W(110)/m-HfO2(010)/W(110) stack with 5.6 extra O atoms per nm², Al on W's site (in the electrode's outer plane; nearest its centre are Al at 0.0 Å, O at 1.9 Å and W at 2.7 Å) in a stack; PBEsol on r2SCAN geometries (remark: atoms' shifts narrowly missed their lab check; one small model of the interface); defect-induced W 4f BE shift in the initial-state approximation (one atom, 3.0 Å from the defect center) 0.03 eV; defect-induced Hf 4f BE shift in the initial-state approximation (one atom, 3.0 Å from the defect center) 0.25 eV; initial-state ΔBE(W 4f) due to the defect (single atom, lower ΔBE of 2 site types 3.1 Å from defect center) -0.06 eV; defect-induced W 4f XPS binding energy shift in the initial-state approximation for the one atom of the higher-valued of 2 types located 3.1 Å from the center of the defect 0.00 eV; defect-induced W 4f BE shift in the initial-state approximation (one atom, 3.2 Å from the defect center) 0.04 eV; initial-state ΔBE(O 1s) due to the defect (avg. of 2 atoms, 3.3 Å from defect center) 0.05 eV